{"compound": "chalcopyrite magnesium germanium phosphide", "system": "As_{Mg}, 1 of 8 replaced", "method": "optB88-vdW", "remark": "doubtful: it includes the strain energy of another functional's geometry", "substitution energy [eV]": 3.07}